Calculated properties

According to r²SCAN, Zr6IrAl2 (space group P-62m) has an average Bader volume of Zr of 18.2 Å^3, an average Bader volume of Ir of 27.6 Å^3 and an average Bader volume of Al of 25.4 Å^3. At the r²SCAN level, CaFeOS (space group P63mc) shows an average Bader volume of Ca of 12.6 Å^3, an average Bader volume of Fe of 12.6 Å^3, an average Bader volume of O of 16.8 Å^3 and an average Bader volume of S of 26.0 Å^3. According to r²SCAN, MnRu3Ir12 (space group P4/mmm) has an average Bader volume of Mn of 9.1 Å^3, an average Bader volume of Ru of 12.4 Å^3 and an average Bader volume of Ir of 14.8 Å^3. At the r²SCAN level, Au14InSn (space group P4/mmm) shows an average Bader volume of Au of 18.4 Å^3, an average Bader volume of In of 15.3 Å^3 and an average Bader volume of Sn of 16.7 Å^3. At the r²SCAN+rVV10 level, ordered PtTe0.5Se1.5 (space group C2/m) shows an average Bader volume of Pt of 18.4 Å^3, an average Bader volume of Te of 28.9 Å^3 and an average Bader volume of Se of 26.6 Å^3. At the r²SCAN level, Ba5Y2Al2ZrO13 (space group P63/mmc) shows an average Bader volume of Ba of 25.6 Å^3, an average Bader volume of Y of 11.8 Å^3, an average Bader volume of Al of 3.5 Å^3, an average Bader volume of Zr of 9.7 Å^3 and an average Bader volume of O of 16.3 Å^3. At the r²SCAN+rVV10 level, C4H12AuN (space group P4/nmm) shows an average Bader volume of N of 7.2 Å^3, an average Bader volume of H of 5.5 Å^3, an average Bader volume of Au of 41.2 Å^3 and an average Bader volume of C of 8.9 Å^3. According to r²SCAN, Co2MnSe4 (space group Fd-3m) has an average Bader volume of Co of 10.5 Å^3, an average Bader volume of Mn of 14.9 Å^3 and an average Bader volume of Se of 24.0 Å^3. According to r²SCAN+U, MgCoFe2Ti3(PO4)6 (space group P1) has an average Bader volume of Mg of 5.5 Å^3, an average Bader volume of Co of 9.6 Å^3, an average Bader volume of Fe of 10.7 Å^3, an average Bader volume of Ti of 7.7 Å^3, an average Bader volume of P of 2.8 Å^3 and an average Bader volume of O of 15.3 Å^3. According to r²SCAN+rVV10, FrFe2Se3 (space group Cmcm) has an average Bader volume of Fr of 41.0 Å^3, an average Bader volume of Fe of 12.8 Å^3 and an average Bader volume of Se of 34.4 Å^3. According to r²SCAN+rVV10, Cs2InI5 (space group I4mm) has an average Bader volume of Cs of 42.1 Å^3, an average Bader volume of In of 19.7 Å^3 and an average Bader volume of I of 52.6 Å^3. At the r²SCAN level, Ag2NbV2S6 (space group P-1) shows an average Bader volume of Ag of 21.9 Å^3, an average Bader volume of Nb of 12.0 Å^3, an average Bader volume of V of 9.6 Å^3 and an average Bader volume of S of 23.8 Å^3. At the r²SCAN+U level, KAgPuCl6 (space group P-31c) shows an average Bader volume of K of 22.4 Å^3, an average Bader volume of Ag of 19.7 Å^3, an average Bader volume of Pu of 18.1 Å^3 and an average Bader volume of Cl of 34.5 Å^3. According to r²SCAN, CuCrZrS4 (space group Cm) has an average Bader volume of Cu of 14.2 Å^3, an average Bader volume of Cr of 9.8 Å^3, an average Bader volume of Zr of 12.3 Å^3 and an average Bader volume of S of 25.5 Å^3. At the r²SCAN+rVV10 level, Li4Sr3Sb4 (space group Immm) shows an average Bader volume of Li of 4.0 Å^3, an average Bader volume of Sr of 20.8 Å^3 and an average Bader volume of Sb of 51.4 Å^3. According to r²SCAN, Sc4RhCu2Ag (space group R-3m) has an average Bader volume of Sc of 11.3 Å^3, an average Bader volume of Rh of 27.2 Å^3, an average Bader volume of Cu of 21.2 Å^3 and an average Bader volume of Ag of 26.1 Å^3. According to r²SCAN, Pd5Pt2Al (space group Pbam) has an average Bader volume of Pd of 15.1 Å^3, an average Bader volume of Pt of 18.3 Å^3 and an average Bader volume of Al of 6.0 Å^3. According to r²SCAN, Y2Fe2C3 (space group C2/m) has an average Bader volume of Y of 14.4 Å^3, an average Bader volume of Fe of 11.3 Å^3 and an average Bader volume of C of 13.6 Å^3. At the r²SCAN+rVV10 level, SbTe2 (space group P-3m1) shows an average Bader volume of Sb of 24.2 Å^3 and an average Bader volume of Te of 35.6 Å^3. At the r²SCAN level, ordered Ba0.25Ca0.75CO3 (space group R32) shows an average Bader volume of Ba of 24.3 Å^3, an average Bader volume of Ca of 12.2 Å^3, an average Bader volume of C of 3.3 Å^3 and an average Bader volume of O of 16.3 Å^3. According to r²SCAN, Ba2Mn3As2O2 (space group I4/mmm) has an average Bader volume of Ba of 24.1 Å^3, an average Bader volume of Mn of 13.6 Å^3, an average Bader volume of As of 30.2 Å^3 and an average Bader volume of O of 13.9 Å^3. According to r²SCAN+rVV10, Ba2InAlSe5 (space group Cmc21) has an average Bader volume of Ba of 26.6 Å^3, an average Bader volume of In of 17.9 Å^3, an average Bader volume of Al of 6.5 Å^3 and an average Bader volume of Se of 35.7 Å^3. According to r²SCAN, Mg4Pd2Ag (space group R-3m) has an average Bader volume of Mg of 6.9 Å^3, an average Bader volume of Pd of 37.5 Å^3 and an average Bader volume of Ag of 24.8 Å^3. At the r²SCAN+rVV10 level, BaSc2Bi2 (space group I4/mmm) shows an average Bader volume of Ba of 31.0 Å^3, an average Bader volume of Sc of 15.7 Å^3 and an average Bader volume of Bi of 50.0 Å^3. At the r²SCAN+rVV10 level, SrCaIrZn (space group R3m) shows an average Bader volume of Sr of 29.2 Å^3, an average Bader volume of Ca of 29.2 Å^3, an average Bader volume of Ir of 40.2 Å^3 and an average Bader volume of Zn of 20.5 Å^3. According to r²SCAN+rVV10, CaGa2Cl8 (space group C2/c) has an average Bader volume of Ca of 13.6 Å^3, an average Bader volume of Ga of 10.7 Å^3 and an average Bader volume of Cl of 31.3 Å^3. At the r²SCAN level, Ba12Au5In (space group Immm) shows an average Bader volume of Ba of 38.1 Å^3, an average Bader volume of Au of 43.5 Å^3 and an average Bader volume of In of 68.2 Å^3. According to r²SCAN+U, perovskite calcium manganite (space group Pnma) has an average Bader volume of Ca of 10.8 Å^3, an average Bader volume of Mn of 6.5 Å^3 and an average Bader volume of O of 11.4 Å^3. According to r²SCAN, tristrontium aluminate (space group I4/mmm) has an average Bader volume of Sr of 15.6 Å^3, an average Bader volume of Al of 3.7 Å^3 and an average Bader volume of O of 14.6 Å^3. At the r²SCAN level, SrHfSiO5 (space group C2/c) shows an average Bader volume of Sr of 16.9 Å^3, an average Bader volume of Hf of 9.9 Å^3, an average Bader volume of Si of 2.9 Å^3 and an average Bader volume of O of 15.5 Å^3. At the r²SCAN+rVV10 level, K2LiAsI6 (space group R-3) shows an average Bader volume of K of 24.1 Å^3, an average Bader volume of Li of 4.2 Å^3, an average Bader volume of As of 18.2 Å^3 and an average Bader volume of I of 49.5 Å^3. According to r²SCAN+rVV10, Tl3CeY2Te6 (space group C2/m) has an average Bader volume of Tl of 32.2 Å^3, an average Bader volume of Ce of 22.8 Å^3, an average Bader volume of Y of 16.7 Å^3 and an average Bader volume of Te of 44.5 Å^3.